Computed values

## Cu3Ni2Ti3 (P-62m, hexagonal)
r²SCAN results
remark: metallic, and in good metals electrons carry most of the heat
bulk/shear modulus ratio: 2.57
speed of sound (longitudinal): 5.75 km/s
shear-wave speed cs: 2.91 km/s
average sound speed v_avg: 3.26 km/s
Debye temperature TD: 409 K
glass limit of κ_lat: 1.1 W m-1 K-1

## C34H22S4 (C2/m, monoclinic)
HSE06 results
calculated bandgap: 1.2 eV

## Cs4O6Os (R-3c, rhombohedral)
r²SCAN results
distance between the nearest osmium and oxygen atoms: 1.86 Å
distance between the nearest cesium and oxygen atoms: 2.91 Å

## NaO12S3ScZn (R3c, rhombohedral)
r²SCAN results
VB1–VB2 splitting: 0.00 eV

## AuGa2Te4 (P-42m, tetragonal)
r2SCAN+rVV10 results
maximum ρλ over the transport axes: 64.7 ×10⁻¹⁶ Ω m²

## MgNi2O4 (Cm, monoclinic)
r2SCAN+U results
modulus of rigidity (G): 66.2 GPa
tensile modulus: 177 GPa
Poisson coefficient: 0.34
D_calc: 4.92 g cm⁻³
bulk modulus −V(∂P/∂V): 179 GPa
universal anisotropy: 1.1

## AgCaSi3Yb (Fmmm, orthorhombic)
r²SCAN results
average Bader volume of Ca: 13.9 Å3
average Bader volume of Yb: 16.7 Å3
average Bader volume of Ag: 24.7 Å3
average Bader volume of Si: 23.0 Å3

## CoAsS (Pca21)
r2SCAN shifted to the HSE06 gap results
calculated absorption onset relative to the band gap: 0.36 eV
optical absorption edge at 10 μm⁻¹ (direct transitions only): 2.32 eV
direct contribution to the absorption coefficient at 589 nm: 0.00 per μm
η_max of an ideal 0.5 μm thick solar cell (direct transitions only): 15.9 %

## Cs2TeI2Br4 (I4/mmm)
r2SCAN+rVV10 results
ΔHf: -1.1 eV/atom

## PdRhZr4 (P4/mcc, tetragonal)
r²SCAN results
interband imaginary permittivity ε″ at 0.5 eV: 111
interband imaginary permittivity ε″ at 0.75 eV: 72
interband imaginary permittivity ε″ at 1 eV: 47
interband imaginary permittivity ε″ at 1.25 eV: 39
interband imaginary permittivity ε″ at 1.5 eV: 34
interband imaginary permittivity ε″ at 2 eV: 23

## L10 CoNi
r²SCAN results
unscreened intraband plasma energy: 7.38 eV
lowest unscreened intraband plasma energy over electric-field directions: 7.14 eV
lowest plasmon energy: 11.81 eV
negative of the ratio of the real to the imaginary part of the permittivity at 633 nm: 0.39
solar absorptivity of the opaque material: 29 %
light transmittance τv of a 10 nm layer: 17 %

## CaCdF6Na2 (P2_1/c, monoclinic)
r²SCAN results
average Bader volume of Na: 8.7 Å3
average Bader volume of Ca: 11.5 Å3
average Bader volume of Cd: 14.3 Å3
average Bader volume of F: 16.3 Å3

## 2H-BaNiO3 (P63/mmc)
r2SCAN+U results
electron DOS mass mde: 6.7 m_0
electron effective density of states (Nc) at 300 K: 4.3e+20 cm⁻³
energy difference between the first and second conduction bands: 0.00 eV
effective hole mass: 3.6 m_0
valence band DOS mass: 5.6 m_0
valence band effective density of states Nv at 300 K: 3.4e+20 cm⁻³

## Ti3Mo (Fm-3m)
r²SCAN results
unscreened intraband plasma energy: 6.01 eV
lowest plasmon energy: 9.80 eV
negative of the ratio of the real to the imaginary part of the permittivity at 633 nm: 0.03
solar absorptivity of the opaque material: 40 %
light transmittance τv of a 10 nm layer: 24 %
avg. Im ε_inter for λ from 800 to 2500 nm: 23

## Ag3F6Pd (P2_1/c, monoclinic)
r²SCAN results
46 component of the elastic stiffness tensor in Voigt notation: -1.7 GPa

## AgTiO3 (P-1)
r2SCAN shifted to the HSE06 gap results
real part of the refractive index at 589 nm with the electric field 27° off the a axis: 2.08
n at 589 nm along the indicatrix axis 37° from the crystallographic c axis: 2.47
principal refractive index at 589 nm (18° from b): 2.97